Simulation summary

When the (11-20) surface of KNaPH in P3m1 (7.4 Å film) is calculated with TM, the ionization potential (IP) is 2.77 eV. When a nanosheet of BrHIY in P-3m1 (3 ML) is calculated with rVV10, the cleavage energy is 0.31 J/m^2. We ran DFT-LDA on WCr4 in I4/m and found that its density of states N(E) averaged over approximately E_F ± 0.2 eV is 0.735 states/eV per atom. When a neutral Ge vacancy defect (next to 4 Ge) in CGe7 in P-43m (32 atoms/cell) is calculated with rSCAN, the density of states N(E) averaged over approximately E_F ± 0.4 eV is 0.234 states/eV per atom. We ran rev-vdW-DF2 on a (0 0 1) slab of AlAuS2 in C2/c (film thickness 8.8 Å) (remark: doubtful: it includes the strain energy of another functional's geometry) and found that its specific surface energy is 0.52 J/m^2. We ran DFT (PBEsol) on SrAuAg2 in R3m and found that its enthalpy of formation is -0.31 eV/atom. When the (101) surface of NaAlH4 in I41/a (13.5 Å film) is calculated with r2SCAN meta-GGA, the computed bandgap is 5.22 eV. We ran r2SCAN meta-GGA on a neutral Ag-on-K antisite in K2AgVCl6 in P-3m1 (30-atom cell) and found that its total spin moment m_s of the cell is 6 μB. When AgBi2FS3 in P21/m is calculated with DFT (PBEsol), the lowest zone-center optical phonon frequency (negative if imaginary) is 20.04 cm⁻¹. We ran DFT (PBEsol) on a neutral Cu vacancy (next to 3 Au and 9 Cu) in AuCu5 in P-62m (36-atom cell, Cu-rich) (remark: doubtful) and found that its formation enthalpy is 0.89 eV. When Zr at the Sc position (14-fold site) in Ge3Sc5 in Fmmm (1 out of 20) is calculated with HSE06 hybrid DFT, the density of states N(E) averaged over approximately E_F ± 0.4 eV is 0.691 states/eV per atom. We ran TASK on a nanosheet of SSb2Se2 in R3m (number of layers: 1) (remark: doubtful) and found that its conduction band minimum below the vacuum level is 4.54 eV. We ran DFT-LDA on the (110) surface of Fe2PtAu in P4/mmm (3.8 Å film) and found that its density of states N(E) averaged over approximately E_F ± 0.2 eV is 0.827 states/eV per atom, its spin polarisation of the electronic states near the Fermi level is -61.74 % and its largest single-site spin moment (m_max) is 2.859 μB. We ran r2SCAN meta-GGA on Ag2Au8Sc in C2/m and found that its unit-cell edge length a is 14.97 Å, its cell length b is 4.105 Å, its length of lattice vector c is 6.546 Å, its mass density is 15.73 g/cc, its average nearest-neighbor distance ⟨d_NN⟩ is 2.889 Å and its angle between the a and c axes of the conventional cell is 105.4 degrees. We ran r2SCAN meta-GGA on La substituting for Sr in SrNi2Si2N in I4/mmm (1 in 5) and found that its density of states N(E) averaged over approximately E_F ± 0.4 eV is 0.355 states/eV per atom. When AsP in P21/m is calculated with DFT-LDA, the density of states N(E) averaged over approximately E_F ± 0.4 eV is 0.196 states/eV per atom.